Simulation summary

[DD-r2SCANH with spin-orbit coupling] Sb2POF13 in P21/c, monoclinic: offset of the lowest direct gap above the band gap computed with DD-r²SCANH = 0.02 eV
[r2SCAN meta-GGA] Zn3Cu2Sr in Cmcm, orthorhombic: crystallographic density Dx = 6.45 g cm⁻³, energy above the lowest-energy combination of other phases = -20 meV atom⁻¹, atomization energy per atom = 2.54 eV/atom, electronic DOS g(EF) = 0.38 per eV per atom
[r2SCAN meta-GGA] MoZnSr2O6 in I4/m, tetragonal, (1 0 0) surface: IP = 5.90 eV
[HSE06 hybrid DFT] Na3B5O8S in P21/c, monoclinic: calculated energy band gap = 5.21 eV
[r2SCAN meta-GGA] SnPrH in Cmcm, orthorhombic: formation energy = -0.76 eV/atom
[r2SCAN meta-GGA] Gd3Ir2In4 in P-6: formation energy = -0.73 eV/atom
[HSE06 hybrid DFT] thorium titanate (ThTi2O6) in C2/c, monoclinic: calculated minimum direct band gap = 5.06 eV
[r2SCAN meta-GGA] rock salt dysprosium antimonide: crystallographic density Dx = 7.98 g cm⁻³, energy above the lowest-energy combination of other phases = -303 meV atom⁻¹, electronic DOS g(EF) = 0.11 per eV per atom
[r2SCAN meta-GGA] hafnium germanate (HfGeO4) in I41/a, tetragonal: electron DOS mass = 2.55 mₑ, hole DOS mass = 9.83 mₑ, closest approach in energy of the next band to the lowest conduction band in the vicinity of the CBM = 0.63 eV, smallest principal value of the conduction-band effective mass tensor = 0.68 mₑ, heaviest principal electron mass = 2.21 mₑ, abs(Ec↑ − Ec↓) = 0.00 eV
[r2SCAN meta-GGA] Ni3U3Sb4 in I-43d, cubic: mean atomic volume = 21.0 Å^3/atom
[r2SCAN meta-GGA] RhMg2Si2 in C2/m, monoclinic, neutral V_Mg defect, at the Mg-rich extreme: defect formation enthalpy ΔHf = 1.81 eV
[r2SCAN meta-GGA] CsK(ClO4)2 in R-3m, (10-14) surface: surface energy σ = 0.12 J m-2
[HSEsol] Cs5AsS4Cl2 in Amm2, orthorhombic: calculated minimum direct band gap = 3.43 eV, calculated fundamental gap including spin–orbit effects = 3.40 eV, crystallographic density Dx = 3.35 g cm⁻³, energy above the lowest-energy combination of other phases = 53 meV atom⁻¹
[the study of a defect (r2SCAN, against HSE06's band edges)] zinc blende beryllium sulfide, As_S defect: E_form (mid-gap Fermi level, growth conditions favoring the defect) = 1.27 eV
[r2SCAN+rVV10] PdSiS3 in C2/m, monoclinic: crystallographic density Dx = 3.70 g cm⁻³, energy above the lowest-energy combination of other phases = 16 meV atom⁻¹, atomization energy per atom = 4.32 eV/atom
[r2SCAN+U] Gd2TiO5 in Pnma (remark: the magnetic order is undecided): maximum atomic magnetic moment μ_max = 6.87 μ_B, magnetization = 0.00 T, FM stabilisation energy against the most favourable competing order = -3 meV per magnetic atom